Calculated properties

## Fe3Co3Pt2Ni2 (space group #6)
optB88-vdW results
density of states within about 0.2 eV of the Fermi level: 0.901 states/eV per atom
spin polarisation near the Fermi level: -54.68 %
largest spin moment on one atom: 2.749 μB

## KAgMnCl6 (space group #149)
r2SCAN+rVV10 results
remark: doubtful
hole mass (harmonic mean over directions): 3.338 m_e

## VCd3 (space group #221)
DFT (r2SCAN) results
remark: not the ground state
volume: 19.7 Å³ per atom

## C6H18BGaO (space group P21/c), at 0.5 GPa
r2SCAN+D3(BJ) results
calculated band gap: 6.10 eV